[r²SCAN] orthorhombic TiHf2CaN4 in #74: zz component of the Ca electric-field-gradient tensor in its principal axis system = 1.20 ×10²¹ V/m², electric field gradient asymmetry η at the calcium nucleus = 0.05, Ca quadrupolar coupling constant CQ (absolute value) = 1.18 MHz, position of the highest-frequency peak in the calcium NQR spectrum = 0.254 MHz
[r²SCAN] cubic SrAg3Li4F12 in #204: E_form = -2.52 eV atom⁻¹
[r²SCAN] monoclinic GdRbCs2F6 in #14: mean Bader basin volume V_Bader of Cs = 37.8 Å^3, mean Bader basin volume V_Bader of Rb = 25.7 Å^3, mean Bader basin volume V_Bader of Gd = 14.6 Å^3, mean Bader basin volume V_Bader of F = 18.6 Å^3
[r²SCAN] cubic PdIrTiHf in #216: E_form = -0.76 eV atom⁻¹
[r²SCAN+U] RbCrV2O7 in P2/c: calculated V(∂Eg^dir/∂V) = 0.94 eV, fractional change in magnetic moment per fractional change in volume = 0.08, B = 57.9 GPa
[r²SCAN] Y6HfS8 in Fm-3m: mean Bader basin volume V_Bader of Y = 15.0 Å^3, mean Bader basin volume V_Bader of Hf = 14.1 Å^3, mean Bader basin volume V_Bader of S = 28.0 Å^3
[r²SCAN] tetragonal NiCoCaP2 in #119: fractional change in magnetic moment per fractional change in volume = 0.97, B = 121 GPa
[r²SCAN+rVV10] trigonal AuBa2 in #164: electronic density of states at the Fermi level N(EF) = 0.83 per eV per atom